DFT results

At the r2SCAN meta-GGA level, a (112)-oriented Ga4NiTb surface (space group Cmcm) (no spin) shows a work function φ of 4.22 eV.
According to r2SCAN meta-GGA, a (110)-oriented Pt7Pd surface (space group Fm-3m) has a work function φ of 5.33 eV.
According to r2SCAN meta-GGA, the (131) surface of PrNiGe3 (space group Cmmm) (no spin) has a work function φ of 3.86 eV.
At the r2SCAN meta-GGA level, a (112)-oriented AcGe2 surface (space group I4_1/amd) shows a work function φ of 3.57 eV.
At the r2SCAN+rVV10 level, the (11-26) surface of Ti3N2 (space group R-3c) shows a work function φ of 3.29 eV.
At the r2SCAN meta-GGA level, a (310)-oriented Pd2Ba5 surface (space group C2/c) shows a work function φ of 2.33 eV.
According to r2SCAN meta-GGA, a (131)-oriented Fe13Ge2 surface (space group P-1) has a work function φ of 4.71 eV.
According to r2SCAN meta-GGA, the (100) surface of GdCu4In (space group F-43m) has a work function φ of 2.95 eV.
At the r2SCAN meta-GGA level, a (012)-oriented CoHf2As surface (space group P2_1/m) shows a work function φ of 3.93 eV.
At the r2SCAN+rVV10 level, the (100) surface of SrRh4Bi12 (space group Im-3) shows a work function φ of 4.21 eV.
At the r2SCAN meta-GGA level, a (012)-oriented In2Pd2La surface (space group P2_1/m) shows a work function φ of 3.79 eV.
At the r2SCAN meta-GGA level, a (110)-oriented SnMn3 surface (space group Pm-3m) shows a work function φ of 3.87 eV.
According to RPBE, a (110)-oriented Au3Cu5 surface (space group Cmmm) has a work function φ of 4.56 eV.
According to r2SCAN meta-GGA, a (001)-oriented Ir5Y6 surface (space group Immm) has a work function φ of 2.88 eV.
At the r2SCAN meta-GGA level, the (310) surface of Zr3Ge2 (space group P4/mbm) shows a work function φ of 3.78 eV.
According to r2SCAN meta-GGA, the (112) surface of Sc2RhGa8 (space group P4/mmm) has a work function φ of 4.24 eV.